First-principles data

| Crystal | Space group | System | Functional | Average volume per atom [A^3/atom] |
|---|---|---|---|---|
| Hf$_4$CN$_3$ | R$\bar{3}$m, rhombohedral | - | DFT-r2SCAN | 12 |
| Ca2SnZrO6 | Fm-3m | at 5 GPa | DFT-PBEsol | 13 |